PET-MAD-S 1.6 (machine-learned potential) predicts that LaSeF (R-3m) (remark: without LO-TO splitting) has a highest optical phonon frequency at Γ of 364 cm^-1.
DFT-r2SCAN gives K2GaF5 (P4/mmm) (remark: without LO-TO splitting) a highest optical phonon frequency at Γ of 541 cm^-1.